Computed values

r2SCAN gives hexagonal Y3Sc4Rh6B8 (P6/mmm) a volume of 13.6 Å³ per atom.
r2SCAN+rVV10 predicts that CoAuTe4 (P2/m) (remark: the magnetic order is undecided) has a largest atomic moment of 0.19 μB, a magnetisation of 0.01 T, a size of the spin polarisation at Fermi level of 42 % and a lead of parallel spins over the best other order of 0.5 meV per magnetic atom.
r2SCAN+rVV10 gives triclinic PtRh2Se5 (P-1) (spin-paired calculation) a density of 8.41 g/cm³, a cohesive energy of 4.36 eV/atom and a states at Fermi level of 0.31 per eV per atom.
r2SCAN gives Co6Ir (R-3) a volume of 11.5 Å³ per atom.
r2SCAN predicts that Sr2TiVN4 (P4/nmm) has a density of 4.84 g/cm³, an energy above competing phases of 69 meV/atom, a cohesive energy of 5.45 eV/atom and a states at Fermi level of 0.11 per eV per atom.
r2SCAN predicts that monoclinic Mo7C2 (P21) has a net magnetic moment of 0.00 μB per atom.
r2SCAN+rVV10 predicts that YCrNbO7 (P2/c) has a volume of 14.7 Å³ per atom.
r2SCAN+U predicts that MnFe2IrO6 (Pna21) has a net magnetic moment of 0.00 μB per atom.